## WNi4 (I4/m, #87), uniaxial [110] strain of +2.4%
r2SCAN meta-GGA results
calculated bandgap: 0.0 eV